DFT results

## monoclinic ZrCoCsSe3 (#11)
r2SCAN+rVV10 results
average net Bader charge per Cs atom: 0.80 e
average net Bader charge per Co atom: 0.46 e
average net Bader charge per Zr atom: 1.98 e
average net Bader charge per Se atom: -1.08 e

## tetragonal AlGa2AgBa (#119)
DFT-r2SCAN results
mean imaginary part of the interband dielectric function from 800 to 2500 nm: 24

## C14H20MnN2O14 (P-1)
r2SCAN+U+rVV10 results
principal component of the electric field gradient at the nitrogen site: -2.75 ×10²¹ V/m²
asymmetry parameter η of the N EFG tensor: 0.06
absolute value of eQV_zz/h at the nitrogen nucleus: 1.36 MHz
highest-frequency N NQR line: 1.04 MHz
principal component of the electric field gradient at the manganese site: 1.76 ×10²¹ V/m²
asymmetry parameter η of the Mn EFG tensor: 0.92

## Sr2NiZn3Ga4 (P-4m2)
DFT-r2SCAN results
Ni 3d orbital occupancy per atom: 8.9
occupied Ni 3d band center relative to the Fermi level: -1.54 eV
Zn 3d orbital occupancy per atom: 9.9
occupied Zn 3d band center relative to the Fermi level: -7.55 eV
Ga 4s orbital occupancy per atom: 1.5
occupied Ga 4s band center relative to the Fermi level: -6.27 eV

## trigonal PuAgNaBr6 (#163)
DFT-HSE06 results
calculated lowest direct bandgap: 1.61 eV

## paulmooreite (Pb2As2O5)
DFT-HSE06 results
calculated electronic band gap: 3.89 eV

## monoclinic Al2Ga12Mg5 (#12)
DFT-r2SCAN results
principal component of the electric field gradient at the aluminum site: 1.33 ×10²¹ V/m²
asymmetry parameter η of the Al EFG tensor: 0.22
absolute value of eQV_zz/h at the aluminum nucleus: 4.71 MHz
highest-frequency Al NQR line: 1.40 MHz

## tetragonal AlGaSc2 (#123)
DFT-r2SCAN results
Drude plasma frequency: 3.67 eV
vF,rms: 4.95 ×10⁵ m/s
ρ0 × λ: 19.6 ×10⁻¹⁶ Ω m²
ħω_p,min: 3.65 eV
Drude plasma energy (maximum over directions): 3.71 eV
figure of merit ρλ along the optimal transport axis: 19.2 ×10⁻¹⁶ Ω m²